Computed values

Q: What does ab initio molecular dynamics (r2SCAN, at a learned potential's melting point) give for tetragonal SmRu2Al2B (P4/mmm, No. 123) (temperature: melting, phases: both)?
A: The volume of the crystal at the calculated melting point, by ab initio dynamics is 16.91 Å³ per atom.

Q: What does ab initio molecular dynamics (r2SCAN, at a learned potential's melting point) give for cubic ZrZn11 (Pm-3m, No. 221) (temperature: melting, phases: both)?
A: The volume of the crystal at the calculated melting point, by ab initio dynamics is 15.66 Å³ per atom.

Task: estimate the ab initio molecular dynamics (r2SCAN, at a learned potential's melting point) result for hexagonal LaTiGe3 (P63/mmc, No. 194) (temperature: melting, phases: both).
Answer: volume of the crystal at the calculated melting point, by ab initio dynamics 21.54 Å³ per atom